1. HfZrO₄ (space group P1̄), substitutional bromine on the oxygen site (Br_O), ordered alloy, Wyckoff 2i, site environment 1 Hf + 2 Zr + 1 O, d_avg = 2.20 Å: DD-RSH-CAM shortest Br–O bond length, q = +3 1.94 Å, off-center displacement of Br (charge state +3) 1.64 Å
2. rhombohedral YOF, substitutional bromine on the fluorine site (Br_F): r2SCAN shortest Br–O bond length, q = +2 2.03 Å, off-center displacement of Br (charge state +2) 1.97 Å, shortest Br–O bond length, q = +1 2.50 Å, off-center displacement of Br (charge state +1) 0.35 Å